Calculated properties

Compound, Space group, experiment, Functional, Formation energy from the elements [eV/atom]
NaCu6As3, P31m, -, r2SCAN, -0.1
Sr2CoNCl2, Immm, -, r2SCAN+rVV10, -1.7
KOsO4Cl, F-43m, -, r2SCAN+rVV10, -1.3
LuSbO4, "Cmmm, No. 65", -, PBE, -2.3
NaCl-type ZrSe, -, -, r2SCAN+rVV10, -1.2
magnesium chromate, "Cmcm, No. 63", MgCrO4 (phase not stated): formation enthalpy = -318.3 kcal/mol, r2SCAN, -2.3
Ge2(CN2)N2, "Pc, No. 7", -, r2SCAN, 0.0
KMnO4, Pnma, formation enthalpy = -1.405 eV/atom (298 K), r2SCAN, -1.6